How well do first-principles methods describe Rb2Be2Si2O7 (Pnn2)?

Density: calculated: DFT (r2SCAN) 3.11 g/cm³ | experiment: 3.2 g/cm³ (single crystal)